* shorted metal-ferroelectric-metal structure of Pca2_1 Hf0.5Zr0.5O2(001) with Mo(110) as top and bottom electrodes, 8 cation planes thick, ordered alloy, bcc Mo strained to fit the film, abrupt single-domain model, polarization counted from cubic fluorite, with 1/2 O removed for each outermost cation at its top interface, polarized toward the top interface, at the interface that the polarization points away from: r²SCAN+rVV10 (remark: not checked against measurements) areal density of contacts from the film's Hf to the electrode's Mo 12.6 per nm², shortest length of contacts from the film's Hf to the electrode's Mo 2.93 Å, mean length of contacts from the film's Hf to the electrode's Mo 3.40 Å